Computed values

Formula & System & Functional & Remark & Binding energy to the surface (negative if bound) [eV] \\
\hline
NbCl$_5$ adsorbate on a bare m-HfO$_2$($\bar{1}$11) slab & undissociated, 0.76 molecules/nm² & rev-vdW-DF2//r2SCAN+rVV10 & not checked against measurements; at best metastable, as a reacted form is lower in r2SCAN+rVV10 & -2.89 \\